Computed values

gas-phase abstraction Co(tmeda)Cl2 + CH3 → Co(CH3N(CH3)CH2CHN(CH3)CH3)Cl2 + CH4, tmeda: tetramethylethylenediamine
functional: ωB97X-D3(BJ)
remark: spin-contaminated
Hirshfeld stockholder charge on the first product's cobalt atom: 0.24 e